Calculated properties

## Si(100)-(2×1), with one OH and one H on each dimer, and every OH on the same side of the row, Si atom (in Cl4Si2; bonded to Cl and Si, and to 2 O of the surface) of the adsorbed product of the step O-H* + O-Si(SiCl3)Cl2* → (O)2Si(SiCl3)Cl* + HCl (earlier: Si2Cl6 binds at O-H and loses Cl as HCl; SiCl3 = trichlorosilyl), coverage 0.85 per nm²
r2SCAN ΔSCF on r2SCAN+rVV10 geometries results
remark: not checked against measurements; the surface is metastable, as it has a lower form; the product may have lower forms
core-level Si 2p3/2 binding-energy shift (relative to Si bonded to 3 Cl and Si in gaseous Si2Cl6): -2.36 eV
initial-state part of the Si 2p3/2 shift (relative to Si bonded to 3 Cl and Si in gaseous Si2Cl6): -1.23 eV
final-state (screening) part of the Si 2p3/2 shift (relative to Si bonded to 3 Cl and Si in gaseous Si2Cl6): -1.13 eV

## α-cristobalite SiO2(101) surface with 4.9 single silanol groups per nm², band of the bend of OH bonded to Si (mixed with the Si-O stretch of OH bonded to Si; the lower in wavenumber of 2 such; 3 modes per cell) at the reacting site after the step Hf-O-H* + TiCl4 → Hf-O-TiCl3* + HCl (earlier: HfCl4 binds at O-H and loses Cl as HCl, then H2O replaces the grafted group's Cl with OH, releasing HCl (three times)), lateral cell size 1.6 nm²
PBEsol results
remark: not checked against measurements; the product may have lower forms; rough, from few k-points
infrared intensity (per cell, summed over both in-plane directions): 280 km/mol

## (001)-(2×1) surface of Ge, clean away from the reaction site, reaction AsH* → As* + H* (decomposition of an adsorbed fragment; the group's H moves to a surface Ge atom that is two bonds from its site) bridging the two atoms of one dimer (Ge and Ge), 2.56 nm² slab cell
transition-state theory on HSE06-D3(BJ)//r2SCAN+rVV10 results
remark: r2SCAN+rVV10 missed its lab check on barriers
log10 of the rate constant of crossing the barrier in s⁻¹ (300 °C): 2.6
log10 of the rate constant of crossing the barrier in s⁻¹ (400 °C): 4.2
log10 of the rate constant of crossing the barrier in s⁻¹ (500 °C): 5.3

## amorphous oxide of In and Ga in the atomic ratio 1:2, Ga atom (bonded to 4 O; 3.52 Å from the defect) at interstitial H (charge -1; as a hydroxyl; nearest metals Ga at 2.5 Å, In at 2.7 Å, Ga at 3.1 Å, In at 3.2 Å and Ga at 3.2 Å)
HSE06 on r2SCAN geometries results
remark: such values missed their lab check; a learned potential made the glass; the structure isn't a minimum in HSE06; metals trap two of the electrons, and in HSE06 such forms are almost never as stable as charge +1; includes a lasting rearrangement of the glass
quadrupole coupling C_Q of ⁷¹Ga: 22.1 MHz

## gaseous GaHF, name: fluorohydridogallium
binary-encounter-Bethe (BEB) theory on G0W0 levels//ωB97X-D3(BJ) results
remark: not checked against measurements
total electron-impact ionization cross section at 10 eV: 0.0884 Å²
total electron-impact ionization cross section at 12 eV: 0.270 Å²
total electron-impact ionization cross section at 15 eV: 0.660 Å²
total electron-impact ionization cross section at 20 eV: 1.61 Å²
total electron-impact ionization cross section at 30 eV: 2.95 Å²
total electron-impact ionization cross section at 50 eV: 4.26 Å²

## bare Ru(0001), C atom (bonded to N and 3 C; C-N 1.47 Å, C-C 1.53 Å) of intact adsorbed Mo(NtBu)2(NMe2)2, coverage 0.63 per nm²
PBEsol ΔSCF on r2SCAN+rVV10 geometries results
remark: its lab check passed, but had no case like this; partly dissociated, with a bond stretched by over 18%
core-level C 1s binding energy (from the Fermi level, calibrated to one measured line): 286.06 eV

## H-passivated GaN(0001) (2×2) surface with N adatoms, neutral Sb atom on N's site, 1.05 nm² slab cell
r2SCAN+rVV10 results
mean length of the Sb atom's bonds to the host (in the sixth atomic layer): 2.52 Å

## amorphous oxide of Ga and Zn in the atomic ratio 1:2, O atom (bonded to 1 Ga and 3 Zn; 3.58 Å from the defect) at an O vacancy with one H 2.4 Å away (charge -1; as H on metal; the missing O was bonded to 1 Ga and 3 Zn; the metals nearest to the vacant site are Zn at 1.6 Å, Ga at 1.8 Å, Zn at 2.0 Å, Zn at 2.5 Å and Zn at 3.5 Å)
r2SCAN results
remark: not checked against measurements; a learned potential made the glass; metals trap two of the electrons, and in HSE06 such forms are almost never as stable as charge +1; without the cell's charged background, about 0.2 eV higher per unit of positive charge; with the core hole its sign may differ
initial-state O 1s binding-energy shift (relative to its element's mean in the defect-free film): -0.23 eV
initial-state O 1s binding-energy shift (relative to the same atom without the defect): -0.05 eV

## single O2 molecule in an interstitial position in amorphous 1:5 In-Ga oxide
r2SCAN results
remark: a learned potential made the glass; not checked against measurements, and a related check on crystals missed
standard deviation over sites beside voids of the effective correlation energy U: 0.38 eV

## reaction ScBr* → Sc* + Br* on Sc/Si-terminated ScSi(010) (axes c < a < b)
harmonic transition-state theory on r2SCAN+rVV10//rev-vdW-DF2 results
remark: the same calculation in rev-vdW-DF2 missed its lab check on barriers
log10 of the forward rate constant in s⁻¹ (200 °C): 5.2
log10 of the forward rate constant in s⁻¹ (300 °C): 6.5
log10 of the forward rate constant in s⁻¹ (400 °C): 7.4
log10 of the backward rate constant in s⁻¹ (300 °C, per site at unit coverages): 12.0

## the gas-phase protolysis W(OH)3F3 + H2O → W(OH)4F2 + HF
transition-state theory with Eckart tunneling on ωB97M-V//ωB97X-D3(BJ) results
remark: this method missed its lab check on rates
log10 of the rate constant in cm³ molecule⁻¹ s⁻¹ (100 °C, high-pressure limit): -22.6
log10 of the rate constant in cm³ molecule⁻¹ s⁻¹ (200 °C, high-pressure limit): -20.8
log10 of the rate constant in cm³ molecule⁻¹ s⁻¹ (300 °C, high-pressure limit): -19.6
log10 of the rate constant in cm³ molecule⁻¹ s⁻¹ (400 °C, high-pressure limit): -18.7

## reaction IrCp(CO)2* → Ir(CO)2* + (Cp)* on Ir(211) precovered with 7.7 NH per nm², simulation cell of 1.82 nm² in the surface plane
rev-vdW-DF2 results
remark: this method missed its lab check on clean surfaces' barriers; the barrier may be too high, as the path starts above the reactants' lowest state; the clean surface's value is doubtful
energy of the transition state less that on the clean surface, both relative to the gas: 2.65 eV

## reaction MoCp(CO)2(NO)* → Mo(CO)2(NO)* + (Cp)* on Mo(110) precovered with 4.6 NH per nm², simulation cell of 1.75 nm² in the surface plane
optB88-vdW//rev-vdW-DF2 results
remark: the same calculation in rev-vdW-DF2 missed its lab check on clean surfaces' barriers; an adsorbed state may be short-lived; the barrier may be far too high, as the path may not begin at the reactant's lowest pose; DFT didn't follow the whole path
activation barrier from the adsorbed reactant: 2.57 eV

## bare m-HfO2(-111) surface, I atom (bonded to Hf) of intact adsorbed HfI4, adsorbed at a surface density of 0.76 × 10¹⁴ per cm²
r2SCAN ΔSCF on r2SCAN+rVV10 geometries results
remark: its lab check passed, but had no case like this
core-level I 3d5/2 binding energy (from the vacuum level of the adsorbate-free surface, calibrated to one measured line): 624.09 eV

## Si3H8_ad → SiH3SiH2_ad + SiH3_ad on F-precovered TaSi2(10-12) (Si-term., 15.7 F_ad/nm²), simulation cell of 1.53 nm² in the surface plane
RPBE//rev-vdW-DF2 results
remark: the surface itself rearranges; the layer rearranges into a lower form than its reference; an adsorbed state may be short-lived; the layer has a lower arrangement that the search missed; counts from the reactant's rearranged layer; the search may have missed a lower arrangement of the layer; may include a further rebuilding of the surface; no saddle, and the path may rise further
energy of the proposed path's top above the separately adsorbed products: 2.61 eV

## COS/monoclinic ZrO2(-111) adsorption system, bare surface, associative (non-dissociative) adsorption at 0.75 nm⁻²
r2SCAN+rVV10 results
shortest bond from adsorbate S to surface Zr: 2.73 Å
shortest bond from adsorbate C to surface Zr: 2.69 Å
shortest bond from adsorbate O to surface Zr: 2.23 Å
shortest bond from adsorbate C to surface O: 1.32 Å
largest change in S-C bond length on adsorption: 0.153 Å
largest change in C-O bond length on adsorption: 0.104 Å

## reactant complex of the gas-phase protolysis Sc(Me-amd)Cp2 + HCl → ScCp2Cl + HMe-amd, singlet; HMe-amd: N,N'-dimethylacetamidine, Me-amd: N,N'-dimethylacetamidinate
PW6B95-D3(BJ)//ωB97X-D3(BJ) results
remark: not checked against measurements
enthalpy at 298 K relative to the separated reactants: -31.8 kJ/mol

## shorted metal-ferroelectric-metal structure of Pca2_1 Hf0.5Zr0.5O2(001) with W(110) as top and bottom electrodes, 10-cation-layer monodomain ordered-alloy film, abrupt interfaces, body-centered cubic tungsten strained to match, cubic fluorite as the polarization reference
RPBE on r2SCAN+rVV10 geometries results
remark: the same calculation in r2SCAN+rVV10 missed its lab check; includes any change in the interface's bonding
change in the electron barrier on polarization switching (pointing away from the electrode minus toward it): -0.46 eV

## α-Al2O3 (R-3c), C on O's site next to Cl on O's site, in its lowest form at each charge
HSE06 results
remark: not checked against measurements
relaxation volume (charge +1, Fermi level at the valence band top): 16.2 Å³
relaxation volume (charge +1, Fermi level at the conduction band bottom): 24.4 Å³
slope of the formation energy with tensile biaxial strain in the (001) plane (charge +1, Fermi level at the valence band top): -372 meV/%
slope of the formation energy with tensile strain under uniaxial stress along [100] (charge +1, Fermi level at the valence band top, minimum over orientations): -145 meV/%
slope of the formation energy with tensile strain under uniaxial stress along [100] (charge +1, Fermi level at the valence band top, maximum over orientations): -106 meV/%

## amorphous oxide of In and Ga in the atomic ratio 2:1, O atom (bonded to 2 In and 1 Ga at 1.85 to 2.14 Å) (the lower in coupling of 2 such), melt-quench model no. 4, without defects
r2SCAN results
remark: such values missed their lab check; a learned potential made the glass
quadrupole coupling C_Q of ¹⁷O: 2.73 MHz
field-gradient asymmetry η: 0.45

## a parallel bilayer of GaSe-type InS on SnSe2 sliding from AbC AbbA to AbC BccB stacking, sites lettered from the bottom, anions in capitals, strained to a common lattice
r2SCAN+rVV10 results
remark: not checked against measurements
sliding barrier (out of AbC BccB stacking): 17.58 meV per unit cell
sliding barrier per area (out of AbC BccB stacking): 1.380 meV/Å²
sliding barrier (out of AbC AbbA stacking): 17.06 meV per unit cell
peak interlayer shear stress (out of AbC BccB stacking): 307 MPa

## amorphous 1:1:2 indium-gallium-zinc oxide, O atom (bonded to 2 In and 1 Zn; 3.17 Å from the defect) at an O vacancy holding one H (charge +1; as H on metal; the missing O was bonded to 1 Ga and 2 Zn; nearest metals Ga at 1.9 Å, Zn at 1.9 Å, Zn at 2.5 Å, Ga at 3.3 Å and Zn at 3.4 Å)
r2SCAN results
remark: not checked against measurements; a learned potential made the glass; without the cell's charged background, about 0.2 eV higher per unit of positive charge; with the core hole its sign may differ
initial-state O 1s binding-energy shift (relative to its element's mean in the defect-free film): -0.72 eV
initial-state O 1s binding-energy shift (relative to the same atom without the defect): 0.05 eV

## a C vacancy near the interface of Al2O3 on 4H-SiC(0001), 5.9 Å into the 4H-SiC from interface 2, the C face, (000-1), of 4H-SiC against Al2O3, at a site bonded to 4 Si
HSE06 results
remark: one site in one model; shallow levels aren't counted
stable charge with the Fermi level at the VBM of 4H-SiC: 2 e
stable charge with the Fermi level at the CBM of 4H-SiC: -2 e

## polar o-HfO2 with 12.5% of the cations replaced by Ce, 0% biaxial strain relative to the polar phase's (111) plane, lowest-energy orientation for this phase, one Hf28Ce4O64 SQS cell
HSE06 on r2SCAN+rVV10 geometries results
remark: not checked against measurements
energy relative to the polar Pca21 film: 0.0 meV per formula unit

## 4H-silicon carbide, Re at the C position, 4H polytype, C k site, charge state +3, Re relaxed off-site, free-carrier scattering neglected, defect concentration 1×10²⁰ cm⁻³, directionally averaged
PBEsol (partly with r2SCAN force constants) + T-matrix and Boltzmann transport results
remark: the same calculation in r2SCAN missed its lab check on dopants that give free carriers; the defect's scattering is probably a little low; from a small supercell, whose images affect the defect strongly
reduction of the lattice thermal conductivity at 300 K: 79 %
added thermal resistivity at 300 K: 8.7 m K/kW

## arsenic on the gallium site near the Al2O3/In0.5Ga0.5As(110) interface, 0.9 Å into the In0.5Ga0.5As from interface 2, the lower (110) face of In0.5Ga0.5As against Al2O3, at a site bonded to 3 As + 1 O, Fermi level at the VBM of In0.5Ga0.5As, against grey As and α-Ga
r2SCAN results
remark: one site in one model; not checked against measurements
formation energy (charge 0): 1.20 eV

## perovskite-type SrZrO3 with 2 Sc on the Zr sublattice and 1 vacancy on the O sublattice per 8 formula units, lowest-energy ordering sampled, stress-free Pm structure
r2SCAN+rVV10 results
remark: not checked against measurements
mean bond length of Sr: 2.670 Å
shortest bond of Sr: 2.486 Å
effective coordination number of Sr: 7.5
largest displacement of Sr from its ideal site: 0.21 Å
mean bond length of Zr: 2.096 Å
shortest bond of Zr: 2.074 Å

## hafnium diboride (HfB2) (P6/mmm), V dissolved, chemical potentials bounded by the elemental phases or spontaneous vacancy formation, competing compounds not considered
RPBE on r2SCAN geometries results
remark: not checked against measurements; may not be converged with the cell's size; this route is in doubt
equilibrium activation energy of diffusion as an interstitial, from its most stable site (Hf-rich): 10.50 eV
equilibrium activation energy of diffusion as an interstitial, from its most stable site (B-rich): 13.44 eV

## Co/Au(100) (single adatom)
transition-state theory on r2SCAN+rVV10 results
remark: this method missed its lab check on barriers
rate per path of hopping in the easiest direction (25 °C): 0.00017 s⁻¹
rate per path of hopping in the easiest direction (100 °C): 0.34 s⁻¹
rate per path of hopping in the easiest direction (250 °C): 2000 s⁻¹
rate per path of hopping in the easiest direction (400 °C): 240000 s⁻¹

## extra rubidium atom in porous organosilicate glass (SiCOH) with a 2:3 methyl-to-Si ratio, charge q = +1, average of all cells
DD-PBE0 on r2SCAN geometries results
remark: not checked against measurements; the glass is a bond-switching model
barrier to migrate 10 Å from its lowest site: 0.51 eV

## bare TiN(100), surface Ti atom (bonded to 5 N, and to C of the adsorbate; 0.1 Å above the adsorbate-free surface's top heavy atom) beside intact adsorbed CH3, coverage 0.86 per nm²
RPBE ΔSCF on r2SCAN+rVV10 geometries results
remark: its lab check passed, but had no case like this; its calibration, in a metal, may not carry over
core-level Ti 2p3/2 binding energy (from the Fermi level, calibrated to one measured line): 455.06 eV

## molybdenum disilicide (MoSi2), surface step with line direction [1-10] on the (110) plane, unreconstructed single-height step, C11b lattice, vicinal (3 3 -2) slab with 11.7 Å terraces, edge termination ranked second in PBEsol energy at midway μ, least coordinated atom Si (5 neighbours), no excess or deficit of atoms
LDA on rescaled PBEsol geometries results
remark: the same calculation in r2SCAN+rVV10 missed its lab check
step formation energy per period: 774 meV
step formation energy per length: 172.1 meV/Å